H-covered Si(110) with one adatom bound to each topmost Si, etch step (*Si)(*SiH)2Si(OH) + HF(g) → (*Si)(*SiH)SiF(OH) + *SiH2 (HF breaking the Si-Si chain bond), 1.25 nm² cell; r²SCAN+rVV10 (remark: this method missed its lab check on barriers); activation energy from the adsorbed state 1.84 eV; transition-state energy relative to the separated reactants 1.39 eV; back-reaction barrier 1.66 eV
Cl-covered α-cristobalite SiO2(101) (Cl coverage 4.9 nm⁻²), reaction SiMe3(NMe2) → SiMe3* + NMe2* (opening one of the surface's Si-O bonds; SiMe3(NMe2) = (dimethylamino)trimethylsilane), 1.63 nm² cell; ωB97M-V//r²SCAN+rVV10 (remark: r2SCAN+rVV10 missed its lab check on barriers); activation barrier from the adsorbed state 2.55 eV; transition-state energy relative to the separated reactants 2.09 eV
hydroxyl-terminated α-Al2O3(0001), 15.3 bridging OH per nm², reaction (O)2Al(OiPr)* + H2O → (O)2Al(OH)* + iPrOH (co-reactant's ligand exchange; following O-H* + AlMe2(OiPr) → O-AlMe(OiPr)* + CH4 and then O-H* + O-AlMe(OiPr)* → (O)2Al(OiPr)* + CH4; the grafted Al is bonded to one Al, two O and one OH of the surface), 1.37 nm² cell; HSE06-D3(BJ)//r²SCAN+rVV10 (remark: r2SCAN+rVV10 missed its lab check on barriers); activation energy from the adsorbed state 0.63 eV; transition-state energy relative to the separated reactants -0.09 eV; energy barrier of the reverse surface reaction, from adsorbed products 0.38 eV; energetic span δE, max(Ej − Ei) with state j after state i, desorption included 0.92 eV
H/Si(001)-(2×1), reaction SiCl2(g) + H* → SiHCl2* (insertion in a surface bond) at a surface Ge atom next to Ge, 2.36 nm² cell; RPBE//r²SCAN+rVV10 (remark: not checked against measurements); activation energy from the adsorbed state 0.54 eV; transition-state energy relative to the separated reactants 0.75 eV; reverse barrier height Eb,rev 1.97 eV; overall barrier height, largest energy difference between any state and a later, higher one 0.75 eV